Simulation summary

[r2SCAN+rVV10] BaAs [P-62m]: formation energy = -1.3 eV/atom
[r2SCAN+U] NiRb2F4 [I4/mmm]: 298 K rms displacement ⟨u_c²⟩^(1/2) of rubidium atoms = 0.111 Å, u_rms,⊥c(Rb, 298 K) = 0.115 Å, 298 K rms displacement ⟨u_c²⟩^(1/2) of nickel atoms = 0.091 Å, u_rms,⊥c(Ni, 298 K) = 0.081 Å, 298 K rms displacement ⟨u_c²⟩^(1/2) of fluorine atoms = 0.113 Å, u_rms,⊥c(F, 298 K) = 0.114 Å
[r2SCAN with spin–orbit coupling] ZnNdAsO [P4/nmm] (remark: The undoped crystal's own electrons and holes change the coefficient by 10 μV/K or more up to 10¹⁸ per cm³ at 900 K, and the second set's often at heavier doping and lower temperature too. Those values hang on the gap, and on giving electrons and holes the same relaxation time. r2SCAN usually makes a gap too narrow. In the DFT code and without spin-orbit coupling, HSE06 gives these bands a gap of 1.61 eV): intrinsic electrical conductivity divided by the relaxation time at 600 K = 0.00013 ×10¹⁸ per Ω m s, intrinsic electrical conductivity divided by the relaxation time at 900 K = 0.0087 ×10¹⁸ per Ω m s
[r2SCAN with spin–orbit coupling] TiAl3-type Ga3Nb, positive charge carriers (holes) (remark: The undoped crystal's own electrons and holes change the coefficient by 10 μV/K or more up to 10²¹ per cm³ at 300 K, up to 10²¹ at 600 K and up to 10²¹ at 900 K, and the second set's often at heavier doping and lower temperature too. Those values, of which some even have their sign reversed, hang on the overlap, and on giving electrons and holes the same relaxation time. HSE06 gives these bands no gap): Seebeck coefficient α for a doping density of 1e+18/cm³ at 900 K = 7 μV K⁻¹, Seebeck coefficient α for a doping density of 1e+19/cm³ at 900 K = 7 μV K⁻¹, Seebeck coefficient α for a doping density of 1e+20/cm³ at 900 K = 9 μV K⁻¹, Seebeck coefficient α for a doping density of 1e+21/cm³ at 900 K = 29 μV K⁻¹
[DFT (r2SCAN)] Gd2SCl4 [C2/c]: specific heat cv at 298 K = 0.337 kJ/(kg K)
[r2SCAN with spin–orbit coupling] AlCuLa2S5 [Cmc21]: Seebeck coefficient along a at zero doping and T = 900 K = -295 μV K⁻¹, thermoelectric power of the undoped crystal parallel to the b axis at 900 K = 298 μV K⁻¹, intrinsic Scc(900 K) = -685 μV K⁻¹
[r2SCAN+U] delafossite FeAgO2 [R-3m], at 300 K: median mean free path (MFP) of heat-conducting phonons = 51 nm, median group velocity of heat-carrying phonons = 3.9 km/s, median lifetime of the phonons responsible for heat conduction = 13 ps
[r2SCAN with spin–orbit coupling] laurionite-type BaOHCl, positive charge carriers (holes): maximum power factor per unit relaxation time (PF/τ) at 300 K = 20 ×10¹⁰ W/(m K² s), maximum power factor per unit relaxation time (PF/τ) at 600 K = 23 ×10¹⁰ W/(m K² s), maximum power factor per unit relaxation time (PF/τ) at 900 K = 21 ×10¹⁰ W/(m K² s)
[DFT (r2SCAN)] Li4ZnN6H12 [C2221] (remark: signs depend on the cell's orientation): electronic EO coefficient r63^el = -0.62 pm/V, electronic EO coefficient r52^el = -0.67 pm/V, electronic EO coefficient r41^el = -0.62 pm/V
[HSE06 with spin–orbit coupling] Sc2Ba3O6 [I4/mmm], negative charge carriers (e⁻): Seebeck coefficient α for a doping density of 1e+18/cm³ at 900 K = -634 μV K⁻¹, Seebeck coefficient α for a doping density of 1e+19/cm³ at 900 K = -435 μV K⁻¹, Seebeck coefficient α for a doping density of 1e+20/cm³ at 900 K = -237 μV K⁻¹, Seebeck coefficient α for a doping density of 1e+21/cm³ at 900 K = -59 μV K⁻¹
[DFT (r2SCAN)] Ta7GdO19 [P-6c2]: heat capacity per unit mass at 300 K = 0.295 kJ/(kg K)
[DFT (r2SCAN)] Pb2O3 [P21/c], at 600 K: κL = 1.2 W/(m·K), phonon thermal conductivity of the isotopically pure crystal = 1.2 W/(m·K), κL at 100 nm grain size = 1.1 W/(m·K), lattice thermal diffusivity = 0.49 mm²/s, constant-volume heat capacity = 2.54 MJ/(m³ K), heat-capacity-weighted mean anharmonic linewidth relative to frequency (%) = 7.9
[r2SCAN with spin–orbit coupling] SrLa2Se4 [I-42d], electrons: max. power factor/τ (Seebeck magnitude ≥ 100 μV/K, T = 300 K) = 16 ×10¹⁰ W/(m K² s)
[r2SCAN and HSE06] CuTmB5O10 [Ibam]: largest ωLO among the polar modes = 1555 cm⁻¹
[DFT (r2SCAN)] Ag2SO4 [I-42m] (remark: without LO-TO splitting): highest optical phonon frequency at Γ = 1054 cm⁻¹
[HSE06 with spin–orbit coupling] PdSrSi [P213], positive charge carriers (holes): Seebeck coefficient α for a doping density of 1e+18/cm³ at 600 K = 17 μV K⁻¹, Seebeck coefficient α for a doping density of 1e+19/cm³ at 600 K = 17 μV K⁻¹, Seebeck coefficient α for a doping density of 1e+20/cm³ at 600 K = 17 μV K⁻¹, Seebeck coefficient α for a doping density of 1e+21/cm³ at 600 K = 18 μV K⁻¹